Calculated properties

Compound & System & Theory & Conduction band minimum below the vacuum level [eV] \\
\hline
Rb$_2$NiSb$_2$ & slab cut parallel to the (100) plane, thickness t ≈ 7 Å (ordered-cell indices), Bi substitution at the outermost Sb sites & HSE12 & 1.87 \\